First-principles data

## SnPO4 (space group P21/c)
r2SCAN meta-GGA results
mean electron mass: 1.60 m_e

## triclinic C10H11Cl2N3Pd (space group No. 2)
r2SCAN+rVV10 results
mean electron mass: 12.00 m_e

## tetragonal Fr2GaCl5 (space group No. 107)
r2SCAN+rVV10 results
mean electron mass: 0.66 m_e

## orthorhombic MnIn2O5 (space group No. 62)
r2SCAN+U results
mean electron mass: 0.74 m_e